DFT results

Within r²SCAN, ordered V2Sn0.5Si0.5C (P-6m2) is found to have a mean interband ε2 from 800 to 2500 nm of 41.

Within r²SCAN, Sc2TaRu3 (Cmmm) is found to have a mean interband ε2 from 800 to 2500 nm of 15.

Within r²SCAN, Pd6AuBi2 (C2/m) is found to have a mean interband ε2 from 800 to 2500 nm of 42.

Within r²SCAN, ScCo2B6 (Immm) is found to have a mean interband ε2 from 800 to 2500 nm of 23.

MgGaGe (R-3m) was studied in r²SCAN, where its mean interband ε2 from 800 to 2500 nm equals 30.

Within r²SCAN, Mg3Pd2Pt2 (C2/m) is found to have a mean interband ε2 from 800 to 2500 nm of 34.

YbFe4Al8 (I4/mmm) was studied in r²SCAN, where its mean interband ε2 from 800 to 2500 nm equals 35.

Within r²SCAN, Y2MgRuC (P4/mmm) is found to have a mean interband ε2 from 800 to 2500 nm of 23.

Ti5Ga11 (P4mm) was studied in r²SCAN, where its mean interband ε2 from 800 to 2500 nm equals 34.

Within r²SCAN, Ca2PdAs (P2_1/m) is found to have a mean interband ε2 from 800 to 2500 nm of 6.9.

HfMnNi6 (P4/mmm) was studied in r²SCAN, where its mean interband ε2 from 800 to 2500 nm equals 37.

Within r²SCAN, LaIrSi2 (Cmcm) is found to have a mean interband ε2 from 800 to 2500 nm of 26.

Within r²SCAN, Pd15Zn4Bi (P4/mmm) is found to have a mean interband ε2 from 800 to 2500 nm of 51.

Zr2Rh2Ag (P4/mbm) was studied in r²SCAN, where its mean interband ε2 from 800 to 2500 nm equals 40.

Within r²SCAN, Pd3Hg (I4/mmm) is found to have a mean interband ε2 from 800 to 2500 nm of 38.

Ca2Cu2Sn3 (Cmcm) was studied in r²SCAN, where its mean interband ε2 from 800 to 2500 nm equals 16.

Within r²SCAN, Zr2Pd4Pt (C2/m) is found to have a mean interband ε2 from 800 to 2500 nm of 29.

Zr4Ru5In (P4/mmm) was studied in r²SCAN, where its mean interband ε2 from 800 to 2500 nm equals 22.

Within r²SCAN, LiEu3O4 (Pnma) is found to have a mean interband ε2 from 800 to 2500 nm of 2.0.

Nb14WGa (P4/mmm) was studied in r²SCAN, where its mean interband ε2 from 800 to 2500 nm equals 57.

Sc4HfAs5 (Immm) was studied in r²SCAN, where its mean interband ε2 from 800 to 2500 nm equals 8.6.

Within r2SCAN+rVV10, CaLaN (P3m1) is found to have a mean interband ε2 from 800 to 2500 nm of 24.

Within r²SCAN, NiPd4Zn3 (P4/mmm) is found to have a mean interband ε2 from 800 to 2500 nm of 39.

Within r²SCAN, Ti2NbC (R-3m) is found to have a mean interband ε2 from 800 to 2500 nm of 34.

Zr2Ni5Ir (Pbam) was studied in r²SCAN, where its mean interband ε2 from 800 to 2500 nm equals 21.

HfTi3As2P2 (P3m1) was studied in r²SCAN, where its mean interband ε2 from 800 to 2500 nm equals 34.

CeRhAsN (P4/nmm) was studied in r²SCAN, where its mean interband ε2 from 800 to 2500 nm equals 16.

Y5Ir2Sb (I4/mcm) was studied in r²SCAN, where its mean interband ε2 from 800 to 2500 nm equals 32.

Within r²SCAN, K2Hg7 (P-3m1) is found to have a mean interband ε2 from 800 to 2500 nm of 21.

BaRu2Al9 (P6/mmm) was studied in r²SCAN, where its mean interband ε2 from 800 to 2500 nm equals 21.

Within r²SCAN, CaNi2GeAs (I4mm) is found to have a mean interband ε2 from 800 to 2500 nm of 20.

LaPtIn (Pnma) was studied in r²SCAN, where its mean interband ε2 from 800 to 2500 nm equals 42.